Computed values

V_O + 2 F near the amorphous SiO2/amorphous InGaZnO4 interface, model 2, 1.2 Å into the a-InGaZnO4 from interface 1; r2SCAN (remark: one site in one model; shallow levels aren't counted); equilibrium charge state over the entire bandgap of amorphous InGaZnO4: 0.00 e
W_Ga + H near the interface of amorphous Al2O3 on amorphous InGaZnO4, 2.4 Å into the a-InGaZnO4 from interface 1; r2SCAN (remark: one site in one model; shallow levels aren't counted); equilibrium charge state over the entire bandgap of amorphous InGaZnO4: 4 e
an O vacancy near the interface of amorphous HfO2 on amorphous InGaZnO4, 5.7 Å into the amorphous HfO2 from interface 1; HSE06 (remark: one site in one model; shallow levels aren't counted; a lower structure may be missing); equilibrium charge state over the entire bandgap of amorphous InGaZnO4: 2 e